Simulation summary

Calculations on In2AlGaO6 (P-3m1) (2/2 superlattice) with AM05 (remark: doubtful: it includes the strain energy of another functional's geometry) yield a formation energy per atom of -1.98 eV per atom. Calculations on a 2D form of tin diselenide (SnSe2) (parallel bilayer, Se-on-Se stacking) with r2SCAN yield an E_vac − E_CBM of 5.30 eV. With SevenNet-0 (machine-learned potential), we obtain for AgAuTl2O4 (P-6m2) a bulk modulus of 88 GPa. With LDA, we obtain for TaNbW2Mo2 (Amm2) (1/1 superlattice) a cell volume per atom of 15.9 Å³ per atom. With AM05, we obtain for TaInSe2 (P-6m2) a density of states within about 0.4 eV of the Fermi energy of 0.409 states/eV per atom. Calculations on Cs2Na2TeS (P4mm) (1 + 1 superlattice) with PET-MAD-S 1.6 (machine-learned potential) yield a Debye temperature from elastic constants of 167.0 K. With LDA, we obtain for a 2D form of tantalum disulfide (TaS2) (remark: doubtful: it includes the strain energy of another functional's geometry) a formation energy per atom of -1.18 eV per atom. With PET-OMAD-S (machine-learned potential), we obtain for Al2AsP (Pmmn) (2 + 2 superlattice) a formation energy per atom of -0.30 eV per atom. With PBE, we obtain for LiMg (P-6m2) (3 + 3 superlattice) a density of states within about 0.4 eV of the Fermi energy of 0.420 states/eV per atom. With SCAN, we obtain for PdCo2Pt (C2/m) a net spin moment of 1.10 μB per atom. Calculations on SnPtS2SeTe (Pm) (1 + 1 superlattice) with LAK yield a mh* (harmonic average over directions) of 0.319 m_e. With LDA, we obtain for Ni4GeSi3 (Pm) a density of states within about 0.4 eV of the Fermi energy of 0.281 states/eV per atom. Calculations on NbWRe (Cmme) (2/2 superlattice) with MACE-MPA-0 (machine-learned potential) yield a cell volume per atom of 16.3 Å³ per atom. With r2SCAN, we obtain for PdAuBi8 (C222) a calculated electronic band gap of 0.00 eV. With PET-MAD-S 1.6 (machine-learned potential), we obtain for CsSnICl2 (P4/mmm) a bulk modulus of 21 GPa. With HSEsol, we obtain for a sheet of PtSe2 (two layers, turned 180°, Se over Se) an E_vac − E_CBM of 4.52 eV. With revPBE, we obtain for CdZnSeS (Pmm2) (1/1 superlattice) an electron effective mass m* of 0.11 m_e. Calculations on Hg2MgZnS4 (P3m1) (2/2 superlattice) with PBEsol yield a formation energy per atom of -0.62 eV per atom. With vdW-DF-C09, we obtain for TaNbW4 (Cmmm) (1/1 superlattice) a density of states within about 0.4 eV of the Fermi energy of 0.477 states/eV per atom. Calculations on MgCdZn2O4 (P-4m2) (1/1 superlattice) with SevenNet-l3i5 (machine-learned potential) yield a stiffness matrix element C44 of 48.78 GPa, a VRH Poisson's ratio of 0.373, a polycrystalline longitudinal elastic wave velocity vl of 5.605 km s⁻¹, a S-wave velocity of the polycrystalline material of 2.520 km s⁻¹ and a Debye temperature from elastic constants of 356.2 K. With GFN1-xTB (tight binding), we obtain for In2PAs (P-4m2) a cell volume per atom of 27.2 Å³ per atom. With LDA, we obtain for V4Ga2PN (P-3m1) (1/1 superlattice) a density of states within about 0.4 eV of the Fermi energy of 0.839 states/eV per atom. Calculations on a 2D form of Bi2SeTe2 (double layer, interlayer rotation 180°, Te–Te eclipsed across the interface) with r2SCAN+D3(BJ) yield a length of lattice vector a of 4.297 Å, a mean nearest-neighbour distance of 3.018 Å, a vertical height h between the lowest and highest atoms of 17.74 Å and a vertical separation of the two layer centers of 10.34 Å. Calculations on TiMoSiGe (P-6m2) (4/4 superlattice) with r2SCAN yield a cell volume per atom of 15.4 Å³ per atom. Calculations on orthorhombic perovskite barium titanate with GLLB-SC yield an electron effective mass m* of 0.88 m_e. Experimentally, BaTiO3 (P4mm) has an electron mass of 6.5 m_e (n-type). Calculations on Zn4TeSSe2 (P3m1) (1 + 1 superlattice) with rev-vdW-DF2 yield an electron effective mass m* of 0.09 m_e. With PBE, we obtain for Ta4Nb2C3N3 (P-62m) (1/1 superlattice) a density of states within about 0.4 eV of the Fermi energy of 0.492 states/eV per atom. With LDA, we obtain for HfSnS2Se2 (P3m1) an electron effective mass m* of 0.46 m_e. With r2SCAN, we obtain for a sheet of ZrS2 (two layers, turned 180°, S over a deeper S) a valence band maximum below the vacuum level of 6.67 eV. Calculations on HfZrSSeTe2 (P3m1) (1/1 superlattice) with LDA yield a density of states within about 0.4 eV of the Fermi energy of 0.252 states/eV per atom. With HSE06, we obtain for Ba2Sr2TeSe3 (P4mm) (2/2 superlattice) a calculated electronic band gap of 2.72 eV. With PET-OMat-S (machine-learned potential), we obtain for Ga2AlInN2As2 (P3m1) (3/3 superlattice) a formation energy per atom of -0.04 eV per atom.